DFT results

Formula	System	Method	Remark	net atomic charge on the attacked S (Bader) [e]	Partial charge (Bader) on the leaving S [e]	Partial charge (Bader) on the molecule's Br [e]	Bader charge on the transferred H atom [e]
GeS2 (amorphous)	reaction S-S + HBr → S-Br + H-S of one molecule with one S-S bond, at one 2.06 Å bond picked as typical, with the attacked S bonded to 2 S, and the leaving S to 1 S and 1 Ge at an angle of 96° to the bond, with the molecule beside it, before it reacts	r2SCAN+rVV10	a learned potential made the glass	0.03	-0.37	-0.14	0.16